## CoSi2 in #225, Mo dopant on a Si site
DFT-r2SCAN results
relaxation volume in a 192-site supercell: 6.1 Å^3
nearest defect atom–Co distance: 2.32 Å
Bader charge of the Mo defect atom: 0.80 e